DFT results

Al$_{2}$O$_{3}$ (R3m, #160), neutral native aluminum interstitial (Al$_{i}$), 35-atom supercell by HSE06@PBE => calculated widest gap near the Fermi level 1.663 eV, calculated gap between filled and empty levels 1.562 eV, net spin moment of the cell 1 μB, largest spin moment on one atom 0.063 μB; vs measured: undoped Al2O3 (phase not stated): band gap = 8.7 eV
wurtzite MgTe by HSEsol => calculated widest gap near the Fermi level 3.182 eV, calculated gap between filled and empty levels 3.182 eV; vs measured: band gap = 3.49 eV (β, wurtzite, direct)
W$_{4}$Se$_{5}$Te$_{3}$ (P3m1, #156) by optB86b-vdW => calculated widest gap near the Fermi level 0.593 eV, calculated gap between filled and empty levels 0.593 eV
Mg$_{3}$Cd$_{3}$SeTe$_{5}$ (P3m1, #156), antimony atom occupying a magnesium lattice site (SbMg) (site 2 of 3), 1/9 substitution by HSEsol (remark: doubtful) => calculated widest gap near the Fermi level 1.316 eV